Simulation summary

Within DFT-PBEsol, ScRuFe2O6 (R3) is found to have a total magnetic moment per atom of 0.10 μB/atom.

Fe6MoO12 (P1) was studied in DFT-r2SCAN, where its total magnetic moment per atom equals 0.00 μB/atom.

Within DFT (LDA), GdCl3 (P63/m) is found to have a total magnetic moment per atom of 1.75 μB/atom. Experimentally, it has a saturation moment per atom of 1.75 μB.

PdCoFe2 (P4/mmm) (keeping the Fe2CoNi lattice) was studied in DFT-PBE, where its total magnetic moment per atom equals 1.90 μB/atom.

Within RPBE, Co2Ba2OS2F2 (I4/mmm) is found to have a total magnetic moment per atom of 0.64 μB/atom.

MoCrN2 (R-3m) was studied in DFT-PBEsol (remark: not the ground state), where its total magnetic moment per atom equals 0.66 μB/atom.

Within PBE+U, V2YCs3O8 (P-3m1) is found to have a total magnetic moment per atom of 0.00 μB/atom.

IrCrBi2O6 (P4mm) was studied in DFT-PBEsol, where its total magnetic moment per atom equals 0.29 μB/atom.

Co2OS (P-4m2) (spin-polarized, FM) was studied in DFT-PBE, where its total magnetic moment per atom equals 0.48 μB/atom.

Within DFT-PBE, Co3Cd2O5 (I-4m2) is found to have a total magnetic moment per atom of 0.87 μB/atom.

InAuNi (P6_3/mmc) (keeping the NiCoIn lattice) was studied in DFT-PBEsol, where its total magnetic moment per atom equals 0.00 μB/atom.

Within rVV10, α-MoCl3 (C2/m) (-2.4% biaxial strain in the (001) plane) is found to have a total magnetic moment per atom of 0.00 μB/atom.

VMo2NbS8 (P-6m2) was studied in PBE+D3(BJ), where its total magnetic moment per atom equals 0.07 μB/atom.

Within DFT-PBE, GaCoCr2 (Fm-3m) is found to have a total magnetic moment per atom of 1.48 μB/atom.

NiPtCoCu (Pmmm) ((100) in-plane biaxial strain of +1.5%) was studied in DFT-PBEsol, where its total magnetic moment per atom equals 0.69 μB/atom.

Within LAK, lead iron tantalate (Pb2FeTaO6) (P4/mmm) is found to have a total magnetic moment per atom of 0.50 μB/atom.

Within DFT-PBE, Sn2Co3 (R-3m) (biaxially strained by +4.5% in the (0001) plane, cell otherwise fixed) is found to have a total magnetic moment per atom of 0.36 μB/atom.

Within PW91, VTiO4 (Cmmm) (+1% [001] uniaxial strain, lateral dimensions fixed) is found to have a total magnetic moment per atom of 0.17 μB/atom.

AlGaMn4B4 (C2/m) ((010) in-plane biaxial strain of +1%) was studied in DFT-PBE, where its total magnetic moment per atom equals 0.17 μB/atom.

Within DFT-PBE, Cr3AuGe6 (C2/m) is found to have a total magnetic moment per atom of 0.00 μB/atom.

Within PBEsol+U, CrWO6 (P4/mmm) (biaxially strained by -3% in the (001) plane, cell otherwise fixed) is found to have a total magnetic moment per atom of 0.02 μB/atom.

Within TPSS, Mn2SSe (C222) (+3.38% shear strain between [001] and [100]) is found to have a total magnetic moment per atom of 0.00 μB/atom.

SnNiRhMn (F-43m) ((111) in-plane biaxial strain of +3%) was studied in DFT-PBE, where its total magnetic moment per atom equals 1.08 μB/atom. Experimentally, unstrained SnNiRhMn (L2_1 Heusler, Fm-3m) has a saturation moment per atom of 1.01 μB.

Within MS2, Cr3GeP (P-42_1m) (remark: doubtful) is found to have a total magnetic moment per atom of 0.20 μB/atom.

Within PW91, Ni3Cu (I4/mmm) is found to have a total magnetic moment per atom of 0.37 μB/atom.

Within DFT-PBE, barium iron niobate (Ba2FeNbO6) (I4/mmm) is found to have a total magnetic moment per atom of 0.50 μB/atom.

MnNa6O4 (P6_3mc) was studied in DFT-PBE, where its total magnetic moment per atom equals 0.45 μB/atom.

Within PW91, NiCdTi2O6 (R3) (on the lattice of NiZnTi2O6) is found to have a total magnetic moment per atom of 0.20 μB/atom.

Within AM05, MgFe2O4 (Fd-3m) (remark: not the ground state) is found to have a total magnetic moment per atom of 1.34 μB/atom. In the lab, MgFe2O4 (Fd-3m) shows a saturation moment per atom of 0.157 μB (spinel, 0 K).

Within DFT-PBEsol, Ni4CdMgO8 (F-43m) is found to have a total magnetic moment per atom of 0.27 μB/atom.

NiMoSi (F-43m) was studied in DFT-r2SCAN, where its total magnetic moment per atom equals 0.63 μB/atom.

CoFe2Mn (Cmmm) (biaxially strained by +4.5% in the (100) plane, cell otherwise fixed) was studied in DFT-PBEsol, where its total magnetic moment per atom equals 1.96 μB/atom.